Simulation summary

Crystal	Space group	System	Theory	Remark	Result
BiInO3	Pna21	(010) surface, 11.3 Å film	PBEsol	-	ionization energy 5.67 eV
Al4CuRh5	P4/mmm	-	r2SCAN	-	volume 13.1 Å³/atom
CdS2Te3Zn4	Cm	-	PET-OMat-S (machine-learned potential)	-	bulk modulus 48 GPa
NbRu2V	P4/mmm	(110) slab, 6.2 Å thick film	HISS	doubtful: it includes the strain energy of another functional's geometry	surface energy 3.14 J/m2
Ba3Ag4Sn2	C2/m	(010) surface, 7.2 Å film	HSE06	doubtful: it includes the strain energy of another functional's geometry	surface energy 0.63 J/m2
MoReS3Te	Pmn21	-	rVV10	-	formation energy -0.48 eV/atom
Ti3TaNb	C2/m	(110) surface, 9.6 Å film	HSE06	-	density of states within about 0.2 eV of the Fermi level 0.957 states/eV per atom
Al5Ba4GaSr	P-6m2	-	r2SCAN	-	density of states within about 0.4 eV of the Fermi level 0.620 states/eV per atom
Au5In	R32	Pb substituting for In, 1 in 4	optB88-vdW	doubtful	density of states within about 0.4 eV of the Fermi level 0.339 states/eV per atom
AsGaSn2	I-42d	-	PBEsol	-	bulk modulus 49 GPa
AsNi2PYb	Fmm2	-	HISS	-	volume 14.7 Å³/atom
CuGa2InO4	P-1	S replacing O (site 2 of 4), 1 in every 16 substituted	PBEsol	doubtful: it relaxed to a cell whose proportions differ from the given one's by over 8%	substitution energy 2.10 eV
CdIn2SnAs2P2	Fmm2	-	r2SCAN	-	calculated band gap 0.45 eV
CuMnRbTe2	Imm2	-	r2SCAN	-	largest spin moment on one atom 4.188 μB
F2H4K3Sc	P-1	-	PET-MAD-S 1.6 (machine-learned potential)	-	bulk modulus 22 GPa
Ga2STe	-	Zn replacing Ga (next to 1 Ga, 1 S and 2 Te) in a sheet, 1 in every 16 substituted	GAM	doubtful	electron affinity 5.05 eV